Computed values

* a-InGaZnO (In:Ga:Zn = 1:4:1), O atom (bonded to 1 In and 2 Ga at 1.86 to 2.06 Å), pristine structure from quench run 3: HSE06 on r²SCAN geometries (remark: such values missed their lab check; a learned potential made the glass) ¹⁷O quadrupole coupling constant (C_Q) 4.42 MHz
* amorphous Ga2O3, Ga atom (bonded to 5 O; 2.94 Å from the defect) at an O vacancy holding one H (charge +1; as H on metal; the missing O was bonded to 3 Ga; nearest metals Ga at 1.9 Å, Ga at 2.2 Å, Ga at 2.6 Å, Ga at 2.7 Å and Ga at 2.9 Å): HSE06 on r²SCAN geometries (remark: such values missed their lab check; a learned potential made the glass) ⁷¹Ga NMR quadrupolar coupling parameter C_Q 17.3 MHz
* indium zinc oxide (amorphous, 5 In per 1 Zn), In atom (bonded to 5 O; 2.64 Å from the defect) at interstitial H (charge -1; as a hydroxyl; nearest metals In at 2.6 Å, In at 2.7 Å, In at 2.7 Å, In at 3.0 Å and In at 3.1 Å): LAK on r²SCAN geometries (remark: such values missed their lab check, which had only other elements; a learned potential made the glass; it may ionize in a larger cell; metals trap two of the electrons, and in HSE06 such forms are almost never as stable as charge +1; includes a lasting rearrangement of the glass) ¹¹⁵In quadrupolar coupling constant C_Q -227 MHz
* a-InGaZnO (In:Ga:Zn = 2:3:1), O atom (bonded to 1 In, 2 Ga and 1 Zn; 3.41 Å from the defect) at an O vacancy (charge 0; the missing O was bonded to 1 In, 1 Ga and 2 Zn; nearest metals Ga at 1.3 Å, Zn at 1.8 Å, Zn at 1.9 Å, In at 2.4 Å and In at 3.3 Å): LAK on r²SCAN geometries (remark: such values missed their lab check; a learned potential made the glass; the sign means little, as η is near 1) ¹⁷O quadrupole coupling constant (C_Q) -2.76 MHz
* amorphous In-Ga oxide (In:Ga = 3:1), O atom (bonded to 3 In and 1 Ga; 3.74 Å from the defect) at an O vacancy holding two H (charge +2; as one H on metal and a hydroxyl; the missing O was bonded to 3 In and 1 Ga; nearest metals Ga at 2.0 Å, In at 2.1 Å, In at 2.2 Å, In at 2.4 Å and In at 3.6 Å): HSE06 on r²SCAN geometries (remark: such values missed their lab check; a learned potential made the glass) ¹⁷O quadrupole coupling constant (C_Q) 2.17 MHz
* α-cristobalite SiO₂(101) surface with 4.9 single silanol groups per nm², band of the O-H stretch of hydrogen-bonded OH bonded to Si (the highest in wavenumber of 4 such; one mode per cell) at the reacting site before the step Si-O-H* + HfCl4 → Si-O-HfCl3* + HCl (earlier: SiCl4 binds at O-H and loses Cl as HCl, then H2O replaces the grafted group's Cl with OH, releasing HCl (three times)), cell area 1.6 nm²: DFT-PBEsol (remark: such values missed their lab check in r2SCAN+rVV10) harmonic vibrational frequency 3359 cm^-1
* rutile stannic oxide (No. 136), aluminum atom occupying a tin lattice site complexed with an antimony atom occupying a tin lattice site (Al_Sn–Sb_Sn), charge +1, spin 1/2, about C1 symmetry, nucleus: Sb with 6 O at 1.99 to 2.02 Å, part of the defect, 4.14 Å from the atom with the most spin: DFT-HSE06 e²qQ/h for ¹²¹Sb -63.6 MHz, quadrupolar asymmetry parameter ηQ 0.78, spin-up minus spin-down electron count in the atom's Voronoi cell 0.000 electrons
* indium gallium oxide (amorphous, 2 In per 1 Ga), In atom (bonded to 5 O; to 6 O without the defect; 2.87 Å from the defect) at an O vacancy with one H 4.1 Å away (charge -1; as H on metal; the missing O was bonded to 1 In and 2 Ga; the metals nearest to the vacant site are In at 1.6 Å, In at 1.6 Å, In at 2.9 Å, In at 3.2 Å and Ga at 3.5 Å): DFT-r2SCAN (remark: such values missed their lab check, which had only other elements; a learned potential made the glass; metals trap two of the electrons, and in HSE06 such forms are almost never as stable as charge +1) ¹¹⁵In quadrupolar coupling constant C_Q 294 MHz, ηQ 0.61
* B diffusion along the symmetric tilt grain boundary of hcp Ru with boundary plane (10-12) and tilt axis [1-210]: DFT-PBEsol (remark: the same calculation in r2SCAN missed its lab check) relative energy of substitutional B, referenced to the most stable B state there 0.26 eV, energy of B in the interstitial position above its ground-state configuration there 0.00 eV
* heavily tin-doped BP (F-43m, 2.7×10²¹ dopant atoms/cm³ on 6.25% of the boron sites), periodic neutral impurities, r2SCAN lattice of the undoped host, spin-orbit coupling neglected: HSE06 on r²SCAN geometries (remark: this method missed its lab check) optical effective mass of the undoped host in the rigid-band approximation at the same electron concentration 0.433 m_e, bare plasma frequency ωp of the pristine host under rigid-band n-type doping to the same carrier density 2.92 eV
* untwisted (0°) bilayer CdI₂ in the AbC BcA registry, stacking notation starts at the bottom, capitals mark anions: r²SCAN+rVV10 (remark: not checked against measurements) ΔE relative to AbC AbC stacking 1.57 meV per unit cell
* 4H-silicon carbide (No. 186), arsenic atom occupying a silicon lattice site complexed with a beryllium atom occupying a silicon lattice site (As_Si–Be_Si), 4H polytype, charge 0, spin 1/2, on the hexagonal site of Si and the quasi-cubic site of Si, about C1 symmetry, nucleus: As with 4 C at 1.89 to 1.94 Å, part of the defect, 4.51 Å from the atom with the most spin: PBEsol on HSE06 geometries quadrupole coupling constant e²qQ/h of ⁷⁵As -41.0 MHz, spin-up minus spin-down electron count in the atom's Voronoi cell 0.003 electrons
* a-ZrSiO₄, reaction Zr-O + NH3 → Zr-NH2 + H-O of one molecule with one Zr-O bond, for one representative 1.99 Å Zr–O bond, attacked Zr coordinated by 6 O, leaving O by 3 Zr, at 107° and 119° to the breaking bond: rev-vdW-DF2 on r²SCAN+rVV10 geometries (remark: not checked against measurements; a learned potential made the glass; other bonds change too; the search is unsure in glasses with a metal) energy of the pre-reaction complex relative to the gas-phase molecule and the bare glass 0.35 eV
* monoclinic HfO2 (P21/c), In on Hf's site next to N on O's site, charge +3, spin 1/2, on the O site with 3 Hf at a mean 2.08 Å, about C1 symmetry, nucleus: O with 1 N at 1.37 Å and 3 Hf at 2.24 to 2.38 Å, 1.37 Å from the atom with the most spin: DFT-HSE06 smallest-magnitude principal value of the ¹⁷O hyperfine tensor 6.74 MHz, ¹⁷O A-tensor eigenvalue of intermediate magnitude 9.17 MHz, largest-magnitude principal value of the ¹⁷O hyperfine tensor -55.8 MHz, core contribution to the ¹⁷O Fermi contact term 15.1 MHz
* Aurivillius-phase SBT (No. 36), boron atom occupying an oxygen lattice site (B_O), Wyckoff 8b site, 1-fold coordinated by Ta, mean neighbour distance 1.89 Å: r²SCAN with HSE06 band edges (remark: a charge may not be stable; a lower state may be missing) upper limit of the stable charge-state range 5 e, lowest stable defect charge state -3 e
* initially bare GaN(10-10), after replacing 3.0 N per nm² by 3 Br each, removal of one surface atom as GaBr3(g), 0.99 nm² surface cell: RPBE//r²SCAN+rVV10 (remark: not checked against measurements; a rebuilt layer, which a real surface needn't reach; an upper bound) ΔE_rem (minimum over sites found, any ligands supplied by the surface) 0.87 eV
* an adatom of As on free-standing monolayer 2H-WS2: dielectric-dependent range-separated hybrid r²SCAN (remark: such values missed their lab check) (+/0) donor level above the valence band 0.89 eV, donor ionization energy (+/0) 2.04 eV, defect level ε(+1/0) with respect to the vacuum level -5.54 eV, acceptor ionization energy (0/−) 2.45 eV, (0/−) acceptor level below the conduction band 0.48 eV, defect level ε(0/-1) with respect to the vacuum level -3.98 eV
* clean Al(111) single-crystal surface, ordered monolayer of the sulfonic acid C8H18O3S (R-SO3H → RSO3* + ½ H2, R = octyl): r²SCAN+rVV10 on rev-vdW-DF2 geometries (remark: not checked against measurements; a thicker slab binds a little more weakly; a small difference, which magnifies errors) reaction energy per additional molecule as coverage goes from 3.63 to 4.15 nm⁻² (negative if favourable) -2.7 eV, reaction energy per additional molecule as coverage goes from 4.15 to 4.84 nm⁻² (negative if favourable) -2.1 eV
* TiAlN2 (I41/amd), C migration by the interstitial mechanism, at rest C takes a site of N and pushes that atom out, in the fastest direction, within the (001) plane, under 1 bar each of CH4 and H2, as if the solution stayed dilute and no compound formed: RPBE + harmonic transition-state theory on rescaled r²SCAN geometries and vibrations (remark: not checked against measurements) log₁₀ of the permeability Φ (atoms m⁻¹ s⁻¹) at 100 °C -71.3, log₁₀ of the permeability Φ (atoms m⁻¹ s⁻¹) at 400 °C -27.3, log₁₀ of the permeability Φ (atoms m⁻¹ s⁻¹) at 800 °C -6.7
* Rh(CH₂CHCH₂)₃* → Rh(CH₂CHCH₂)₂(CH₂CHCH)* + H* on Rh(211) precovered with 11.2 H/nm², surface cell area 1.78 nm²: harmonic transition-state theory on r²SCAN+rVV10//rev-vdW-DF2 (remark: the same calculation in rev-vdW-DF2 missed its lab check on clean surfaces' barriers; any barrier to entering the layer is left out; only an estimate, as no saddle converged; the slab's lower magnetic state isn't used; may be too fast, as any rise to the separated fragments isn't counted) log10 of the probability of reaction per impinging gas molecule at 300 °C, provided the layer does not block it 0.0
* rhodium aluminide (No. 221), vacancy-assisted lanthanum migration, on the Al sublattice, in a pair with one Al vacancy: RPBE on r²SCAN geometries (remark: the same calculation in r2SCAN missed its lab check; an upper bound) activation energy of diffusion at a fixed vacancy concentration 1.49 eV
* cobalt (No. 194), decohesion at a (0001) layer of lanthanum atoms substituting for cobalt, La areal density 4.78 nm⁻², i.e. 1 per 4 in-plane primitive cells, uncharged cell, interlayer spacing 1.98 Å at the cut: DFT-PBEsol max. atomic magnetic moment (rigid opening displacement δ = 0.25 Å) 1.70 μB, max. atomic magnetic moment (rigid opening displacement δ = 0.45 Å) 1.74 μB, max. atomic magnetic moment (rigid opening displacement δ = 0.6 Å) 1.77 μB, max. atomic magnetic moment (rigid opening displacement δ = 0.65 Å) 1.78 μB, max. atomic magnetic moment (rigid opening displacement δ = 0.9 Å) 1.80 μB, max. atomic magnetic moment (rigid opening displacement δ = 1.4 Å) 1.82 μB
* amorphous Ga-Zn oxide (Ga:Zn = 5:1), Ga atom (with a share of the trapped electrons; neighbours O at 1.82, 1.85, 1.90 and 1.91 Å; nearest metal Ga at 2.80 Å; 2.4 Å from the defect) at an O vacancy (charge 0; the missing O was bonded to 3 Ga; nearest metals Ga at 1.5 Å, Ga at 1.8 Å, Ga at 2.4 Å, Zn at 3.2 Å and Ga at 3.5 Å): HSE06 on r²SCAN geometries (remark: such values missed their lab check; a learned potential made the glass; the sign means little, as η is near 1) ⁷¹Ga NMR quadrupolar coupling parameter C_Q 18.2 MHz, ηQ 0.93
* indium(III) phosphide, carbon interstitial (Cᵢ), neutral defect with 2 unpaired electrons, concentration 1 × 10²⁰ cm⁻³: r²SCAN + T-matrix and Boltzmann transport (remark: this method missed its lab check; leaves out scattering by the defect's spin or reorientation; rough, as an atom is too loosely held to be harmonic) suppression of the phonon thermal conductivity at 300 K 64 %, extra thermal resistivity at T = 300 K 28 m K/kW